Computed values

rev-vdW-DF2 run on aminated monoclinic HfO2(001) with 3.8 bridging NH2 and 3.8 bridging OH per square nanometre, band of the antisymmetric N-H stretch of weakly hydrogen-bonded NH2 bonded to two Hf (2 modes per cell) at the reacting site after the step N-H* + HfCl4 → N-HfCl3* + HCl, in-plane cell area of 1.1 nm² (remark: the product may have lower forms) finished: mean internuclear distance r of the bonds taking part in the stretch = 1.026 angstrom
r2SCAN+rVV10 run on θ-TaN(0001), with a full layer of NH in the places of the next N, band of the N-H stretch of NH bonded to three Ta (12 modes per cell), 0.9 nm² cell (remark: an idealized termination) finished: mean internuclear distance r of the bonds taking part in the stretch = 1.013 angstrom, longitudinal interatomic force constant (Cartesian IFC) of the bond = 42.0 eV/Å²
r2SCAN+rVV10 run on (2×2)-O/Ir(111), 0.25 ML in fcc hollow sites, band of the C-C stretch of CH bonded to two C and Ir (mixed with the bend of CH bonded to two C and Ir; the lower in wavenumber of 2 such; one mode per cell) at the reacting site after the step RuCp2 → Ru(C5H5)* + C5H5*, in-plane cell area of 1.0 nm² (remark: the product may have lower forms) finished: mean internuclear distance r of the bonds taking part in the stretch = 1.474 angstrom, longitudinal interatomic force constant (Cartesian IFC) of the bond = 21.5 eV/Å², fraction of the band's vibrational character from the assigned motion = 46 %
rev-vdW-DF2 run on OH-terminated Si(111) (one OH per surface Si atom), band of the Si-O stretch of OH bonded to Si (5 modes per cell) at the reacting site before the step O-H* + MoO2Cl2 → O-MoO2Cl* + HCl, in-plane cell area of 1.2 nm² (remark: an idealized termination) finished: mean internuclear distance r of the bonds taking part in the stretch = 1.688 angstrom
DFT-PBEsol run on bare molybdenum (110) substrate, band of the C-H stretch of CH3 bonded to three Mo (one mode per cell) at the reacting site after the step OMe* → O* + CH3* (earlier: OMe is adsorbed alone), in-plane cell area of 1.1 nm² (remark: the product may have lower forms) finished: mean internuclear distance r of the bonds taking part in the stretch = 1.108 angstrom
DFT-PBEsol run on saturated AlN(10-10) with one Al–NH2 bond per topmost Al and one N–H bond per topmost N, band of the Al-N stretch of NH2 bonded to Al (one mode per cell), in-plane cell area of 0.9 nm² finished: mean internuclear distance r of the bonds taking part in the stretch = 1.843 angstrom
r2SCAN+rVV10 run on amorphous SiO2 surface with 4.1 OH groups per nm², band of the O-H stretch of hydrogen-bonded OH bonded to Si (the 3rd highest in wavenumber of 3 such; one mode per cell) at the reacting site after the step O-H* + SiMe3(OMe) → O-SiMe2(OMe)* + CH4, in-plane cell area of 1.5 nm² (remark: one small patch, and a learned potential made the glass; the product may have lower forms) finished: mean internuclear distance r of the bonds taking part in the stretch = 0.991 angstrom, longitudinal interatomic force constant (Cartesian IFC) of the bond = 36.3 eV/Å², d(H···O) = 1.66 angstrom
rev-vdW-DF2 run on bare Ru(0001), band of the C-O stretch of O bonded to C and Ru (one mode per cell) at the reacting site after the step CoCp(CO)2 → Co(C5H5)(CO)* + CO*, 1.0 nm² cell (remark: the product may have lower forms) finished: mean internuclear distance r of the bonds taking part in the stretch = 1.247 angstrom
DFT-PBEsol run on β-Si3N4(0001) with 6.0 NH2 and 6.0 NH per nm², band of the antisymmetric N-H stretch of weakly hydrogen-bonded NH2 bonded to Si (one mode per cell) at the reacting site after the step N-H* + Hf(NMe2)4 → N-Hf(NMe2)3* + HNMe2, 1.5 nm² cell (remark: the product may have lower forms) finished: mean internuclear distance r of the bonds taking part in the stretch = 1.022 angstrom
rev-vdW-DF2 run on amorphous InGaZnO4 with 6.9 OH per nm², band of the antisymmetric Zn-O stretch of O bonded to Al and two Zn (mixed with the skeletal bend at Al bonded to two Cl and two O; one mode per cell) at the reacting site before the step O-H* + O-AlCl2* → (O)2AlCl* + HCl (earlier: AlCl3 monomer binds at O-H and loses Cl as HCl), 1.2 nm² cell (remark: one small patch, and a learned potential made the glass; other bonds also changed, which the equation doesn't show) finished: mean internuclear distance r of the bonds taking part in the stretch = 1.950 angstrom
rev-vdW-DF2 run on hydroxylated α-Al2O3(0001) surface with 15.3 bridging OH groups per nm², band of the O-H stretch of hydrogen-bonded OH bonded to two Al (the lower in wavenumber of 2 such; one mode per cell) at the reacting site after the step O-H* + (O)2MoF4* → (O)3MoF3* + HF (earlier: MoF6 binds at O-H and loses F as HF, then the grafted group loses F as HF to another O-H), in-plane cell area of 1.4 nm² (remark: the product may have lower forms) finished: mean internuclear distance r of the bonds taking part in the stretch = 0.984 angstrom
rev-vdW-DF2 run on bare copper (100) substrate, band of the symmetric C-H stretch of CH3 bonded to N (2 modes per cell) at the reacting site after the step SiMe3(NMe2) → SiMe3* + NMe2*, in-plane cell area of 1.0 nm² (remark: the product may have lower forms) finished: mean internuclear distance r of the bonds taking part in the stretch = 1.110 angstrom